First-principles data

- Pt$_{2}$AuZn$_{6}$ (#12), (0 1 0) slab, film 7.6 angstroms in thickness: r2SCAN mean distance to the nearest neighbour 2.594 Å, distance between the film's outermost nuclei 5.905 Å, shortest distance between two atoms 2.558 Å